Simulation summary

[r²SCAN] La2GaSi2 (Immm): unscreened free-electron (Drude) plasma energy = 3.66 eV, minimum unscreened ħω_p over polarizations = 3.01 eV, lowest-energy plasmon = 13.18 eV, solar absorptance αs (opaque) = 45 %, daylight transmission at 10 nm thickness = 22 %, spectral extent of optical hyperbolicity = 0.00 eV
[r²SCAN] Zr2O (P-3m1): unscreened free-electron (Drude) plasma energy = 4.26 eV, minimum unscreened ħω_p over polarizations = 3.44 eV, lowest-energy plasmon = 7.53 eV, solar absorptance αs (opaque) = 47 %, daylight transmission at 10 nm thickness = 28 %, spectral extent of optical hyperbolicity = 0.00 eV
[r²SCAN] TbRuAsO (P4/nmm): unscreened free-electron (Drude) plasma energy = 2.81 eV, minimum unscreened ħω_p over polarizations = 0.40 eV, lowest-energy plasmon = 16.99 eV, solar absorptance αs (opaque) = 60 %, daylight transmission at 10 nm thickness = 25 %, spectral extent of optical hyperbolicity = 0.34 eV
[r²SCAN] La3Pd4Ga2 (C2/m): unscreened free-electron (Drude) plasma energy = 3.34 eV, minimum unscreened ħω_p over polarizations = 2.62 eV, lowest-energy plasmon = 11.70 eV, −ε1/ε2 at 633 nm = 0.34, solar absorptance αs (opaque) = 41 %, daylight transmission at 10 nm thickness = 37 %
[r²SCAN] Ca2PdZn2P3 (P63/mmc): unscreened free-electron (Drude) plasma energy = 3.12 eV, minimum unscreened ħω_p over polarizations = 0.35 eV, lowest-energy plasmon = 15.22 eV, interband threshold energy Eib = 0.51 eV, solar absorptance αs (opaque) = 65 %, daylight transmission at 10 nm thickness = 55 %
[r²SCAN] Pd3CuZn2 (Cmmm): unscreened free-electron (Drude) plasma energy = 5.58 eV, minimum unscreened ħω_p over polarizations = 5.42 eV, −ε1/ε2 at 633 nm = 0.48, solar absorptance αs (opaque) = 35 %, daylight transmission at 10 nm thickness = 30 %, spectral extent of optical hyperbolicity = 0.00 eV
[r²SCAN] Zr2Ni6Ge (P-3m1): unscreened free-electron (Drude) plasma energy = 3.25 eV, minimum unscreened ħω_p over polarizations = 2.94 eV, lowest-energy plasmon = 15.21 eV, −ε1/ε2 at 633 nm = 0.14, solar absorptance αs (opaque) = 38 %, daylight transmission at 10 nm thickness = 19 %
[r2SCAN+rVV10] In3SnBi (C2/m): unscreened free-electron (Drude) plasma energy = 6.12 eV, minimum unscreened ħω_p over polarizations = 5.56 eV, lowest-energy plasmon = 11.79 eV, −ε1/ε2 at 633 nm = 1.6, solar absorptance αs (opaque) = 15 %, daylight transmission at 10 nm thickness = 15 %
[r²SCAN] SrLaAgIn (F-43m): unscreened free-electron (Drude) plasma energy = 3.90 eV, lowest-energy plasmon = 10.48 eV, −ε1/ε2 at 633 nm = 0.13, solar absorptance αs (opaque) = 44 %, daylight transmission at 10 nm thickness = 28 %, average interband ε₂ between 800 and 2500 nm = 22
[r²SCAN] Ag2Al5 (R-3m): unscreened free-electron (Drude) plasma energy = 7.96 eV, minimum unscreened ħω_p over polarizations = 7.55 eV, lowest-energy plasmon = 14.61 eV, −ε1/ε2 at 633 nm = 1.2, solar absorptance αs (opaque) = 17 %, daylight transmission at 10 nm thickness = 12 %
[r²SCAN] V2NiRh (P4/mmm): unscreened free-electron (Drude) plasma energy = 6.02 eV, minimum unscreened ħω_p over polarizations = 5.89 eV, lowest-energy plasmon = 11.99 eV, −ε1/ε2 at 633 nm = 0.22, solar absorptance αs (opaque) = 33 %, daylight transmission at 10 nm thickness = 13 %
[r²SCAN] Y2IrPdSi4 (Amm2): unscreened free-electron (Drude) plasma energy = 4.82 eV, minimum unscreened ħω_p over polarizations = 2.71 eV, lowest-energy plasmon = 17.53 eV, solar absorptance αs (opaque) = 43 %, daylight transmission at 10 nm thickness = 30 %, spectral extent of optical hyperbolicity = 0.00 eV
[r²SCAN] NaPd3Si2 (Imm2): unscreened free-electron (Drude) plasma energy = 3.12 eV, minimum unscreened ħω_p over polarizations = 2.95 eV, lowest-energy plasmon = 16.44 eV, −ε1/ε2 at 633 nm = 0.26, solar absorptance αs (opaque) = 47 %, daylight transmission at 10 nm thickness = 33 %
[r2SCAN+rVV10] InHf4S8 (R-3m): unscreened free-electron (Drude) plasma energy = 2.12 eV, minimum unscreened ħω_p over polarizations = 0.52 eV, lowest-energy plasmon = 1.00 eV, energy width of the transparent range above the plasmon = 0.97 eV, solar absorptance αs (opaque) = 72 %, daylight transmission at 10 nm thickness = 70 %
[r²SCAN] Pd2CuAl3 (P-3m1): unscreened free-electron (Drude) plasma energy = 6.92 eV, minimum unscreened ħω_p over polarizations = 5.90 eV, lowest-energy plasmon = 17.80 eV, −ε1/ε2 at 633 nm = 0.15, solar absorptance αs (opaque) = 33 %, daylight transmission at 10 nm thickness = 36 %
[r²SCAN] Rh8SnGe2 (Immm): unscreened free-electron (Drude) plasma energy = 3.50 eV, minimum unscreened ħω_p over polarizations = 3.30 eV, lowest-energy plasmon = 20.77 eV, −ε1/ε2 at 633 nm = 0.36, solar absorptance αs (opaque) = 33 %, daylight transmission at 10 nm thickness = 16 %